Crystal, Symmetry, Case, Functional, Result
ordered Hf0.5Zr0.5W0.5Mo1.5, #160, "neutral molybdenum monovacancy, 24-atom simulation cell", DFT (PBEsol), average DOS within approximately ±0.4 eV of the Fermi level 0.779 states/eV per atom
SrPd2As2, #139, -, TPSS, average DOS within approximately ±0.4 eV of the Fermi level 0.418 states/eV per atom
WVS2Te2, #187, "selenium on the tellurium site, on 1 of 8 sublattice sites", DFT-LDA, average DOS within approximately ±0.4 eV of the Fermi level 0.491 states/eV per atom; spin polarization near the Fermi level -7.31 %; net spin magnetization integrated over the cell 1.446 μB; highest spin magnetic moment among all atomic sites 0.369 μB
molybdenum trisulfide (MoS3), #74, "neutral antisite molybdenum on the sulfur sublattice (2-fold site), 32-atom simulation cell", DFT (PBEsol), average DOS within approximately ±0.4 eV of the Fermi level 0.539 states/eV per atom